C (Fd-3m), In on C's site by r²SCAN → r_min(In–C), charge state q = +1 1.90 Å, distance of the In atom from the lattice site, charge +1 0.02 Å, r_min(In–C), charge state q = 0 1.88 Å, distance of the In atom from the lattice site, charge 0 0.02 Å, r_min(In–C), charge state q = -1 1.89 Å, distance of the In atom from the lattice site, charge -1 0.01 Å